* AlN (space group Fm-3m), +1.2% biaxial strain in the (001) plane: HSE06+BSE refractive index at 589 nm including excitonic effects 2.376 [lab value: unstrained AlN (P63mc): refractive index 2.19 (at 589 nm)]
* monoclinic lanthanum hafnium zirconium oxide La2HfZrO7 (space group #8): HSE06+BSE refractive index at 589 nm including excitonic effects 1.971
* zinc-blende boron phosphide (space group #216), uniaxially strained by +2% along [110]: HSE06+BSE refractive index at 589 nm including excitonic effects 3.230 [lab value: unstrained BP (F-43m): refractive index 3.3 (at 496 nm, 298 K, Brewster angle)]
* orthorhombic AgHS (space group #39), under biaxial strain of -0.75% in the (100) plane: G0W0+BSE refractive index at 589 nm including excitonic effects 2.448
* orthorhombic copper zinc silicon sulfide (space group #31), at 10 GPa: HSE06+BSE refractive index at 589 nm including excitonic effects 2.751
* trigonal Ba3As6N8O6 (space group #147): HSE06+BSE refractive index at 589 nm including excitonic effects 2.098
* Sr4TeS3 (space group Pm-3m): HSE06+BSE refractive index at 589 nm including excitonic effects 2.520
* SrSiO3 (space group Pm-3m): HSE06+BSE refractive index at 589 nm including excitonic effects 1.992 [lab value: SrSiO3 (monoclinic): refractive index 1.599 (at 589 nm, smaller of two listed indices)]